Computed values

PET-OMat-S (machine-learned potential) gives Hf4AsN2S (P-6m2, #187) an elastic constant C44 of 134.0 GPa, a Poisson's ratio (Hill average) of 0.250, a longitudinal speed of sound in a polycrystal of 5.157 km/s, a transverse speed of sound in a polycrystal of 2.977 km/s and an elastic Debye temperature of 399.6 K.

r²SCAN predicts that Rh3NiGa2 (P-3m1) has a lowest optical phonon at the zone centre (negative if imaginary) of 135.9 cm⁻¹.

GGA-PBEsol gives SnAuAg (I4mm, #107) a bulk modulus of 101 GPa.

r2SCAN+D3(BJ) gives NbPt2S2Se4 (P3m1) a formation energy of -0.64 eV/atom.

SG4 gives AlRbTe2 (I4/mcm, #140) a lowest optical phonon at the zone centre (negative if imaginary) of 53.62 cm⁻¹, a mean electronic relative permittivity of 6.393 and a long-wavelength refractive index (mean over directions) of 2.528.

HISS+SOC gives AgAlO2 (Pna21) (-3.6% biaxial strain in the (001) plane) a calculated smallest direct gap of 3.398 eV.

GGA-PBEsol predicts that AcAgOTe (P4/nmm) has a formation energy of -1.92 eV/atom.

GGA-PBEsol gives SrLa2HfO6 (R3) an electron effective mass of 0.57 m_e.

N12 gives rock-salt CdS (Fm-3m) (+0.5% uniaxial strain along [110]) an energy relative to the unstrained cell of 0.070 meV/atom and a uniaxial stress, positive in tension of 0.454 GPa.

r²SCAN predicts that CuNbHf (P4/nmm, #129) has a density of 10.83 g/cm³, a mean distance to the nearest neighbour of 2.729 Å, a lattice constant a of 3.325 Å, a lattice constant c of 9.286 Å and a mean distance from the Cu site to its 14 nearest neighbours of 2.932 Å.

HSE gives AlPdO2 (R-3m, #166) a calculated band gap of 0.00 eV.

OFR2 gives MAX-phase InZr2N a density of states within about 0.2 eV of the Fermi level of 0.407 states/eV per atom.

r²SCAN gives Ca3Zn3BiP2H3 (R3) a density of 4.660 g/cm³, a mean distance to the nearest neighbour of 2.051 Å, a lattice constant a of 7.136 Å, a lattice constant c of 14.31 Å and a mean distance from the P site to its 3 nearest neighbours of 2.373 Å.

MACE-MPA-0+D3(BJ) (machine-learned potential) predicts that ordered LiTlS0.5Te1.5 (C2, #5) has a formation energy of -0.48 eV/atom.

PBEsol+DMFT predicts that L12 Rh3Zr (Pm-3m, #221) has a largest lasting moment of a d shell in the paramagnet of 0.073 μB, a largest instantaneous moment of a d shell of 1.251 μB and a mass enhancement of the quasiparticles of 1.117.

r²SCAN gives BaMgPH (P63mc) a static dielectric constant of 12.0.

r²SCAN predicts that Hg2Cd2Se3Te (Pm) has a lattice constant a of 7.233 Å, a lattice constant b of 4.427 Å, a lattice constant c of 7.683 Å, a density of 6.686 g/cm³, a mean distance to the nearest neighbour of 2.682 Å and a β of the conventional cell of 90.05 °.

HSE gives TlLiGeF6 (P312, #149) a formation energy of -2.62 eV/atom.

DFT-LDA gives VTi3CN (Imm2, #44) (remark: doubtful: it includes the strain energy of another functional's geometry) a formation energy of -1.04 eV/atom.

r²SCAN gives AlGa3N3Sb (Cm, #8) (+1.2% biaxial strain in the (001) plane) a lattice constant a of 7.148 Å, a lattice constant b of 7.072 Å, a lattice constant c of 5.818 Å, a density of 5.666 g/cm³, a mean distance to the nearest neighbour of 2.033 Å and a shortest distance from Sb to its first shell of neighbours of 2.464 Å.

r²SCAN predicts that ordered Cd0.8Zn0.2S0.2Te0.8 (R3m, #160) has a density of 5.522 g/cm³, a mean distance to the nearest neighbour of 2.693 Å, a lattice constant a of 4.474 Å, a lattice constant c of 55.03 Å and a mean distance from the Zn site to its 4 nearest neighbours of 2.691 Å.

GGA-PBEsol gives AgLi3Ba4Sb4 (Imm2, #44) (remark: doubtful) a static dielectric constant of 24.0.

rev-vdW-DF2 predicts that BiLaO3 (R-3, #148) has a calculated band gap of 2.85 eV.

SCAN gives Fe4Re (I4/mmm, #139) a density of states within about 0.2 eV of the Fermi level of 0.482 states/eV per atom, a spin polarisation near the Fermi level of 0.53 % and a largest spin moment on one atom of 2.655 μB.